{"compound": "RuNi2CaO6", "space_group": "R3", "system": "neutral nickel vacancy (site 2 of 2), 40-atom supercell", "method": "r2SCAN", "density of states N(E) averaged over approximately EF ± 0.4 eV [states/eV per atom]": 0.154, "spin polarisation in the vicinity of the Fermi level [%]": 60.20, "net spin magnetic moment per cell [Bohr magnetons]": 20, "highest spin moment of any atom [Bohr magnetons]": 1.663}
{"compound": "Sn2TiS2Se4", "space_group": "P-3m1", "system": "selenium-site chlorine (next to 3 Ti), on 1 of 16 sublattice sites", "method": "HSE06+D3(BJ)", "remark": "doubtful: it includes the strain energy of another functional's geometry", "energy of substitution [eV]": -0.45}